Calculated properties

- BiRu on amorphous Al2O3: r2SCAN with HSE06 band edges (remark: a learned potential made the glass; doubtful) p-type Schottky barrier 4.12 eV
- HfPt on amorphous HfSiO4: r2SCAN with HSE06 band edges (remark: a learned potential made the glass; doubtful) p-type Schottky barrier 4.67 eV